PbZnSe2 (#166), biaxial ε_∥ = -2.4%, (0001) plane | PBEsol (remark: doubtful) | density of states within about 0.2 eV of the Fermi level: 0.070 states/eV per atom
WC-type MoP, -2.4% (0001) biaxial strain, out-of-plane dimension fixed | LDA | density of states within about 0.2 eV of the Fermi level: 0.328 states/eV per atom | mean Fermi velocity: 7.143 10⁵ m/s | energy relative to the unstrained cell: 27.64 meV/atom | mean in-plane stress, positive in tension: -14.11 GPa
TiSnS2Se2 (#10), biaxial ε_∥ = -2%, (100) plane | PBE+D3(BJ) | density of states within about 0.2 eV of the Fermi level: 0.204 states/eV per atom | energy relative to the unstrained cell: 6.436 meV/atom | mean in-plane stress, positive in tension: -2.373 GPa
BaZn2 (Imma), -3% biaxial strain in the (001) plane | PBEsol | density of states within about 0.2 eV of the Fermi level: 0.646 states/eV per atom
Pd (Fm-3m) | r2SCAN | density of states within about 0.2 eV of the Fermi level: 2.073 states/eV per atom | mean Fermi velocity: 2.919 10⁵ m/s | Drude plasma energy (mean over directions): 7.285 eV | resistivity times mean free path, ρλ (mean over directions): 4.452 10⁻¹⁶ Ω m² [observed: plasma energy 6.5 eV (crystalline, Drude fit)]
Mn6InSnC2 (#123) | LDA | density of states within about 0.2 eV of the Fermi level: 0.787 states/eV per atom | spin polarisation near the Fermi level: -39.73 % | largest spin moment on one atom: 1.178 μB
RuCo3Si4 (#146) | LAK | density of states within about 0.2 eV of the Fermi level: 0.286 states/eV per atom | spin polarisation near the Fermi level: -3.76 % | largest spin moment on one atom: 1.046 μB
ScAuSi (P-6m2), -0.5% biaxial strain in the (0001) plane | WC (remark: doubtful: the average over energy may be far from the value at the Fermi level itself, and can even change the other way) | density of states within about 0.2 eV of the Fermi level: 0.382 states/eV per atom
InNbS4 (R-3m), at 10 GPa | PBE (remark: doubtful) | density of states within about 0.2 eV of the Fermi level: 0.480 states/eV per atom
TiTaC2 (#166), at the lattice parameters of ScTaC2 | WC | density of states within about 0.2 eV of the Fermi level: 0.331 states/eV per atom | mean Fermi velocity: 6.277 10⁵ m/s
Hg2InVAs4 (I-4), on the lattice of Cd2InVAs4 | PBE | density of states within about 0.2 eV of the Fermi level: 0.287 states/eV per atom
La3Si7 (Cmmm), on the lattice of La3Ge7 | PBE | density of states within about 0.2 eV of the Fermi level: 0.552 states/eV per atom
ZrMoP2 (#44), uniaxially strained by +1% along [001] | PBEsol | density of states within about 0.2 eV of the Fermi level: 0.293 states/eV per atom | energy relative to the unstrained cell: 0.860 meV/atom | uniaxial stress, positive in tension: 1.783 GPa
HfVO4 (P4/mmm), at 12 GPa | PBE | density of states within about 0.2 eV of the Fermi level: 0.291 states/eV per atom | spin polarisation near the Fermi level: 100 % | largest spin moment on one atom: 0.991 μB
Ag6InSn (#123) | PBEsol | density of states within about 0.2 eV of the Fermi level: 0.305 states/eV per atom
Mg2Pb (Fm-3m) | LDA (remark: doubtful) | density of states within about 0.2 eV of the Fermi level: 0.094 states/eV per atom